Formula; Symmetry; Case; Theory; Remark; Result
4H-SiC; P6_3mc; Ta_i defect, global-minimum configuration found for each charge state; r2SCAN; not checked against measurements; "(2+/3+) charge transition level above the VBM 0.64 eV; shift per unit pressure of the (+3/+2) defect level measured from the valence band edge, ET − EV -1 meV/GPa; linear pressure coefficient of E_CBM − ε(+3/+2) 3 meV/GPa"
ScAl7N8; Cm; Ru_Sc defect, ordered alloy; r2SCAN with HSE06 band edges; "less sure for a partly filled d or f shell; the host's gap may be too narrow"; "(+/2+) charge transition level above the VBM 1.35 eV; (+/2+) charge transition level below the CBM 3.99 eV; (0/+) charge transition level above the VBM 3.22 eV; (0/+) charge transition level below the CBM 2.12 eV; (−/0) charge transition level above the VBM 3.88 eV; (−/0) charge transition level below the CBM 1.46 eV"
C-type Sc2O3; -; P_i defect; r2SCAN with HSE06 band edges; "a lower state may be missing; the host's gap may be too narrow"; "(−/+) charge transition level above the VBM 3.81 eV; (−/+) charge transition level below the CBM 1.88 eV"
Ge_Se defect in a free-standing 2H-MoSe2 monolayer; -; -; HSE06; "the defect holds the carrier little better than the perfect sheet does; such values missed their lab check"; "(2−/−) charge transition level above the VBM 2.12 eV; (2−/−) charge transition level below the CBM -0.14 eV; absolute (-1/-2) transition level (vacuum level = 0) -3.60 eV"